Ce-doped α-Ga2O3 (R-3c) with 6.25% of the Ga sites substituted (2.6×10²¹ cm⁻³), periodically repeated neutral dopants, lattice constants fixed at the undoped r2SCAN values, no SOC
functional: TASK on r2SCAN geometries
remark: not checked against measurements; dopant states pin the Fermi level, so the carrier count is an estimate
rigid-band EF − E_CBM of the pure host at equal electron concentration: 0.273 eV
DOS at the Fermi level in the rigid-band approximation (undoped host, same electron density): 6e+20 per eV per cm³

cubic SrTiO3 (Pm-3m) containing 6.2×10²⁰ cm⁻³ substitutional Sb on Ti sites (3.7% site fraction), periodically repeated neutral dopants, lattice constants fixed at the undoped r2SCAN values, no SOC
functional: r2SCAN meta-GGA
remark: not checked against measurements; forms that distort the whole host were lower
Fermi level position above the CBM (pristine host, same electron density, compensating jellium): 0.112 eV

BP (F-43m) with Sn on 6.25% of the B sites (2.7×10²¹ cm⁻³), periodic array of neutral dopants, at the undoped r2SCAN lattice, no spin-orbit coupling
functional: TASK on r2SCAN geometries
remark: not checked against measurements; the Fermi level is uncertain
EF − EC: 0.522 eV

cubic ZnS (F-43m) doped with Cl on 6.25% of the S sites (1.6×10²¹ cm⁻³), periodically repeated neutral dopants, lattice constants fixed at the undoped r2SCAN values, no SOC
functional: LAK on r2SCAN geometries
remark: not checked against measurements; the sampled k-points may miss some valleys
EF − EC: 1.007 eV

H-doped α-Ga2O3 (R-3c) with 2.08% of the O sites substituted (1.3×10²¹ cm⁻³), periodically repeated neutral dopants, lattice constants fixed at the undoped r2SCAN values, no SOC
functional: TASK on r2SCAN geometries
remark: not checked against measurements
Fermi level position above the CBM (pristine host, same electron density, compensating jellium): 1.214 eV

Si3Ge (space group P-4m2) in which Bi replaces 1.04% of the Si atoms (3.8×10²⁰ cm⁻³), ordered alloy host, neutral dopants in a periodic supercell, site with 2 Si and 2 Ge neighbors, lattice fixed at undoped r2SCAN values, C2v site, without spin-orbit coupling
functional: TASK on r2SCAN geometries
remark: not checked against measurements; another form is close in energy, and other methods may prefer it; the sampled k-points may miss some valleys
Fermi level position above the CBM (pristine host, same electron density, compensating jellium): 0.350 eV

F-43m phase of AlP with Sn-for-Al substitution at 6.25% of the Al positions (doping level 1.5×10²¹ cm⁻³), periodically repeated neutral dopants, lattice constants fixed at the undoped r2SCAN values, no SOC
functional: r2SCAN meta-GGA
remark: not checked against measurements
Fermi level position above the CBM (pristine host, same electron density, compensating jellium): 0.521 eV

γ-InSe (R3m) with Br on 3.12% of the Se sites (5.3×10²⁰ cm⁻³), bulk layered crystal, periodic array of neutral dopants, site beside 3 In (in its layer's upper half, along z), at the undoped r2SCAN+rVV10 lattice, site symmetry 3m, no spin-orbit coupling
functional: LAK on r2SCAN+rVV10 geometries
remark: not checked against measurements; another form is close in energy, and other methods may prefer it; the sampled k-points may miss some valleys
Fermi level position above the CBM (pristine host, same electron density, compensating jellium): 0.650 eV

ZnSe (F-43m) at a substitutional Cl doping level of 3.4×10²⁰ cm⁻³ (Se-site dopant fraction x = 1.56%), periodically repeated neutral dopants, lattice constants fixed at the undoped r2SCAN values, no SOC
functional: TASK on r2SCAN geometries
remark: not checked against measurements
rigid-band EF − E_CBM of the pure host at equal electron concentration: 0.766 eV
DOS at the Fermi level in the rigid-band approximation (undoped host, same electron density): 9.4e+20 per eV per cm³

Zn2SnO4 (P4122) with Mo on 12.5% of the Zn sites (3.1×10²¹ cm⁻³), periodic array of neutral dopants, site beside 6 O, at the undoped r2SCAN lattice, no spin-orbit coupling
functional: r2SCAN meta-GGA
remark: not checked against measurements; the Fermi level is uncertain
EF − EC: 1.774 eV

Zr-substituted GaN (P63mc, Ga-site dopant fraction 1.39%, dopant density 6.1×10²⁰ cm⁻³), periodically repeated neutral dopants, lattice constants fixed at the undoped r2SCAN values, no SOC
functional: LAK on r2SCAN geometries
remark: not checked against measurements
rigid-band EF − E_CBM of the pure host at equal electron concentration: 0.929 eV
DOS at the Fermi level in the rigid-band approximation (undoped host, same electron density): 1.3e+21 per eV per cm³

rutile GeO2 (P42/mnm) with Cl on 1.04% of the O sites (7.5×10²⁰ cm⁻³), periodic array of neutral dopants, at the undoped r2SCAN lattice, no spin-orbit coupling
functional: r2SCAN meta-GGA
remark: not checked against measurements
rigid-band EF − E_CBM of the pure host at equal electron concentration: 0.896 eV
DOS at the Fermi level in the rigid-band approximation (undoped host, same electron density): 1.5e+21 per eV per cm³